DFT results

transition-state theory on RPBE//r2SCAN+rVV10 run on Si(001)-2×1, otherwise clean, reaction AlCl2* → AlCl* + Cl* (decomposition of an adsorbed fragment; the group's Cl moves to a surface Si atom that is three or more bonds from its site) at neighbouring atoms of two dimers in one row (Si-AlCl2 and Si-Cl), computational cell spanning 2.36 nm^2 (remark: r2SCAN+rVV10 missed its lab check on barriers; a higher saddle may lie on the way; the surface rearranged as it relaxed) finished: log10 of the rate constant of crossing the barrier in s⁻¹ (400 °C) = 10.9, log10 of the rate constant of crossing the barrier in s⁻¹ (600 °C) = 11.2, log10 of the rate constant of crossing the barrier in s⁻¹ (800 °C) = 11.3, log10 of the rate constant of crossing the barrier in s⁻¹ (1000 °C) = 11.4
transition-state theory on r2SCAN+rVV10 run on α-cristobalite SiO2(101) at a hydroxyl coverage of 4.9 nm⁻² (one OH per silanol Si), reaction O-AlMeCl* + H2O2 → O-AlCl(OOH)* + CH4 (co-reactant's ligand exchange; following O-H* + AlMe2Cl → O-AlMeCl* + CH4; the grafted Al is bonded to one O and one OH of the surface), computational cell spanning 1.63 nm^2 (remark: this method missed its lab check on barriers) finished: log10 of the rate constant of crossing the barrier in s⁻¹ (from the adsorbed state, 400 °C) = 5.2